Simulation summary

| Compound | Space group | System | Method | Remark | Result |
|---|---|---|---|---|---|
| reaction Ir(MeCp)(chd)* → Ir(cyclo[C(CH2)CHCHCHCH])(chd)* + H* on Ir(211) precovered with 1.6 (MeCp) per nm² | - | 1.82 nm² cell, chd: 1,3-cyclohexadiene | harmonic transition-state theory on optB88-vdW//rev-vdW-DF2 | the same calculation in rev-vdW-DF2 missed its lab check on clean surfaces' barriers; may be too fast, as any rise to the separated fragments isn't counted | log10 of the reaction probability per collision from the gas (300 °C, if the layer doesn't block it) 0.0 |
| CH3NCHCCH2* → CH2CCHNCH2* + H*, Al/Cu-terminated θ-CuAl2(101) | - | - | harmonic transition-state theory on r²SCAN+rVV10//rev-vdW-DF2 | the same calculation in rev-vdW-DF2 missed its lab check on barriers | log10 of the forward rate constant in s⁻¹ (200 °C) -0.7; log10 of the forward rate constant in s⁻¹ (300 °C) 1.6; log10 of the forward rate constant in s⁻¹ (400 °C) 3.2; log10 of the backward rate constant in s⁻¹ (300 °C, per site at unit coverages) 7.7 |
| amorphous hydrogenated silicon with 10 at.% hydrogen content (simulated as H12Si108) | - | reaction Si-H + H2S → Si-SH + H2 of one molecule with one Si-H bond, for the bond with the lowest-energy transition state found | r²SCAN+rVV10 | barely checked against measurements; a learned potential made the glass; probably about 0.2 eV too low, to judge by coupled cluster on molecules; a higher saddle may lie on the way; the gap nearly closes, so one determinant may be unreliable; includes the molecule's move from another atom, where it may react more easily | activation barrier (from the molecule's lowest state beside the bond) 1.13 eV |
| short-circuited Mo(110)/Pca2_1-HfO2(001)/Mo(110) heterostructure | - | 8 cation planes thick, bcc Mo strained to fit the film, abrupt single-domain model, polarization counted from cubic fluorite, with 1/2 O added and 1/2 H added for each outermost cation at its top interface, polarized away from the top interface | HSE06 band edges on the r²SCAN+rVV10 line-up | this method missed its lab check | electron barrier (interface that the polarization points away from) 2.39 eV; electron barrier (interface that the polarization points toward) 2.79 eV; hole barrier (interface that the polarization points away from) 3.76 eV; hole barrier (interface that the polarization points toward) 3.35 eV |
| amorphous oxide of Ga and Zn in the atomic ratio 1:5 | - | Zn atom (neighbours O at 1.90, 1.95 and 2.09 Å; H at 1.64 Å; nearest metal Zn at 2.92 Å; 1.64 Å from the defect) at an O vacancy holding one H (charge +1; as H on metal; the missing O was bonded to 5 Zn; nearest metals Zn at 1.9 Å, Zn at 2.3 Å, Zn at 2.3 Å, Zn at 2.4 Å and Zn at 2.7 Å) | r2SCAN | not checked against measurements; a learned potential made the glass; without the cell's charged background, about 0.2 eV higher per unit of positive charge; with the core hole its sign may differ | initial-state Zn 1s binding-energy shift (relative to its element's mean in the defect-free film) 0.57 eV; initial-state Zn 1s binding-energy shift (relative to the same atom without the defect) 0.39 eV |
| Co substituting for Cu at the coincidence interface of Al-terminated θ-CuAl2(001) with Ti(0001) | - | most compressed Cu site, 1.08 nm² per solute atom, 3:15 surface-cell supercell match, 15° in-plane twist, strain of 0.1% and -3.6% applied to Ti | r2SCAN | not checked against measurements; an idealized interface, with no sites tried inside the Ti; the partner has distorted; the host has moments that may be an artifact; the interface was relaxed in a higher electronic state | segregation energy from a substitutional site in bulk CuAl2 (negative if bound) -0.09 eV |
| dinickel silicide (Ni2Si) | No. 62 | platinum diffusion via vacancies, Ni-site species + V_Ni pair, cell setting with b < a < c | PBEsol on r²SCAN geometries | not checked against measurements | solute-vacancy binding energy (positive if they attract) 0.19 eV |
| the reaction SiH3Cl* → SiH2Cl* + H* on Si-terminated MnP-type RhSi(011) (axes b < a < c) precovered with 4.4 CH2CHCH2 per nm² | - | 1.58 nm² cell | RPBE//rev-vdW-DF2 | not checked against measurements; an adsorbed state may be short-lived; the layer rearranges into a higher form than its reference, and a lower one may exist | reaction energy (each species adsorbed separately) 0.03 eV |
| GaN(0001) with 0.75 ML OH and 0.25 ML H2O on the uppermost Ga atoms (ML per top Ga) | - | reaction O-H* + Ti(NMe2)4 → O-Ti(NMe2)3* + HNMe2 (first ligand exchange), 1.05 nm² supercell | r²SCAN+rVV10 | not checked against measurements; other bonds change too; the polar slab has an unscreened field | reaction energy (from the separated reactants to the separated products) -2.59 eV; reaction energy (from the separated reactants to the adsorbed products, before desorption) -1.55 eV |
| β-silicon nitride | No. 176 | magnesium-phosphorus pair (Mg_Si–P_Si), charge +1, spin 1, about C1 symmetry, nucleus: N with 2 Si at 1.72 to 1.74 Å and 1 Mg at 1.98 Å, 3.17 Å from the atom with the most spin | PBEsol on HSE06 geometries | - | isotropic ¹⁴N hyperfine coupling a 3.58 MHz; axial ¹⁴N hyperfine coupling b (A∥ = a + 2b) 8.14 MHz; quadrupole coupling eQVzz/h of ¹⁴N 1.73 MHz; net spin on the atom (in its Voronoi cell) 0.364 electrons |
| F-transfer step from adsorbed SiFCH₃ to the Pt(111) surface, SiFCH₃* → SiCH₃* + F* | - | - | optB88-vdW//rev-vdW-DF2 | the same calculation in rev-vdW-DF2 missed its lab check; the top lies below the separated reactants or products | activation barrier from the adsorbed reactant 1.48 eV |
| alpha-alumina | No. 167 | carbon-magnesium pair (C_O–Mg_Al), charge 0, spin 1/2, about C1 symmetry, nucleus: Mg with 5 O at 1.94 to 2.17 Å, part of the defect, 2.44 Å from the atom with the most spin | PBEsol on HSE06 geometries | the isotropic part lacks core polarization | isotropic ²⁵Mg hyperfine coupling a -2.40 MHz; axial ²⁵Mg hyperfine coupling b (A∥ = a + 2b) -0.88 MHz |